Crystal; Space group; System; Functional; Remark; Result
polar orthorhombic (Pca21) Hf0.5Zr0.5O2 with uncompensated vacancies on 1.56% of the O sites; -; clamped to the polar phase's (001) plane at -2% biaxial strain, in its own lowest orientation, one quasi-random Hf16Zr16O63 cell; LDA; not checked against measurements; "smallest pseudocubic lattice constant 4.897 Å; middle pseudocubic lattice parameter 5.093 Å; max(apc, bpc, cpc) 5.211 Å"
alpha-quartz GeO2; P3121, No. 152; missing O atom, charge +1, spin 1/2, about C1 symmetry, nucleus: O with 2 Ge at 1.74 to 1.77 Å, 1.77 Å from the atom with the most spin, the higher in isotropic coupling's size of 2 such; r2SCAN on HSE06 geometries; this charge is never the stable one; "nuclear quadrupole coupling constant of ¹⁷O -7.77 MHz; spin density integrated over the atom's Voronoi cell 0.083 electrons"
surface of dried amorphous SiO2, with exposed Si atoms under strain and 1.4 free OH per square nanometre; -; "C atom (in C2F3O2; bonded to 2 O and C) of reacted CF3COOH (split into C2F3O2 (on Si) and H (on O)), adsorbate coverage of 0.69 per nm²"; HSE06 ΔSCF on r2SCAN+rVV10 geometries; "not checked against measurements; one small patch, and a learned potential made the glass; the surface is metastable, as it has a lower form; other products may be lower; less sure, as electrons probably drifted into a level that the hole pulls down"; C 1s core-level shift with respect to C bound to 2 O and another C in gaseous CF3COOH -0.62 eV
gas-phase reaction SiCl(CH3)3 + HOSiH2OSiH2OH → Si(CH3)3(OSiH2OSiH2OH) + HCl; -; "second reactant: a molecular model of a pair of neighbouring silanols; surface modeled: silica"; transition-state theory with Eckart tunneling on PW6B95-D3(BJ)//ωB97X-D3(BJ); "not checked against measurements; a proton relay through the neighboring OH wasn't searched, and can be far lower"; "log10 of the high-pressure-limit rate constant (cm³ molecule⁻¹ s⁻¹) at 100 °C -28.4; log10 of the high-pressure-limit rate constant (cm³ molecule⁻¹ s⁻¹) at 200 °C -25.9; log10 of the high-pressure-limit rate constant (cm³ molecule⁻¹ s⁻¹) at 300 °C -24.2; log10 of the high-pressure-limit rate constant (cm³ molecule⁻¹ s⁻¹) at 400 °C -23.1"